harmonic transition-state theory on rev-vdW-DF2 run on the reaction CH3CCHCCH3* → CH3CCHCCH2* + H* on Al/Cu-terminated θ-CuAl2(101) (remark: this method missed its lab check on barriers; the surface itself rearranges) finished: log10(k1/s⁻¹), forward step, T = 200 °C = 3.8, log10(k1/s⁻¹), forward step, T = 300 °C = 5.4, log10(k1/s⁻¹), forward step, T = 400 °C = 6.5
harmonic transition-state theory on RPBE//rev-vdW-DF2 run on reaction Rh(CH2CHCHCH2)(Cp)* + H* → Rh(CH2CHCHCH2)* + CpH* on Rh(111) precovered with 12.7 H per nm², 1.57 nm² cell (remark: an adsorbate's ring lies on the surface, and has nearly left its metal; an adsorbed state may be short-lived; the barrier may be too low, as DFT didn't follow the whole path; may be too fast, as any rise to the separated fragments isn't counted) finished: log10 of the forward rate constant in site⁻¹ s⁻¹ at 200 °C and unit coverages = 6.0, log10 of the forward rate constant in site⁻¹ s⁻¹ at 300 °C and unit coverages = 7.3, log10 of the forward rate constant in site⁻¹ s⁻¹ at 400 °C and unit coverages = 8.2
harmonic transition-state theory on rev-vdW-DF2 run on reaction H2O* + O* → 2 OH* on Si-terminated HfSi(210) (axes b < c < a) (remark: this method missed its lab check on barriers) finished: log10 of the forward rate constant in site⁻¹ s⁻¹ at 200 °C and unit coverages = 8.3, log10 of the forward rate constant in site⁻¹ s⁻¹ at 300 °C and unit coverages = 9.0, log10 of the forward rate constant in site⁻¹ s⁻¹ at 400 °C and unit coverages = 9.5, log10 of the reverse reaction rate per site in s⁻¹ at unit coverages and 300 °C = 9.0
harmonic transition-state theory on r²SCAN+rVV10//rev-vdW-DF2 run on the reaction NiI* → Ni* + I* on Al-terminated NiAl(100) (remark: the same calculation in rev-vdW-DF2 missed its lab check on barriers) finished: log10(k1/s⁻¹), forward step, T = 200 °C = 8.2, log10(k1/s⁻¹), forward step, T = 300 °C = 8.9, log10(k1/s⁻¹), forward step, T = 400 °C = 9.4, log10 of the reverse reaction rate per site in s⁻¹ at unit coverages and 300 °C = 10.5